Computed values

- tetragonal ZrTiO4 (zirconium titanate) (space group P-4m2), 6 GPa: DFT-PBEsol (remark: doubtful) CBM effective mass 0.96 mₑ
- orthorhombic MoW3Se4Te4 (space group Pmm2), +3% equibiaxial strain in (010), other strain components zero: PBE+D3(BJ) CBM effective mass 0.51 mₑ
- zinc-blende BP (space group F-43m): DFT-r2SCAN CBM effective mass 0.30 mₑ; vs observed: electron mass 0.67 m_e (zincblende, 300 K)
- rhombohedral Ga3LuO6 (space group R3): DFT-PBE CBM effective mass 0.26 mₑ
- monoclinic NbGa2SbO8 (space group Cm): DFT-PBEsol CBM effective mass 0.44 mₑ
- trigonal LuF3 (lutetium trifluoride) (space group P-3c1), +3.6% axial strain along [0001] at fixed cross-section: DFT-PBEsol (remark: doubtful) CBM effective mass 0.44 mₑ
- Sb2SeTe2, sheet, uniaxial strain εxx = +1%, x ∥ shortest lattice vector: DFT-PBE CBM effective mass 0.10 mₑ
- tetragonal Li2PCl5 (space group I4/m): DFT (LDA) (remark: doubtful) CBM effective mass 0.18 mₑ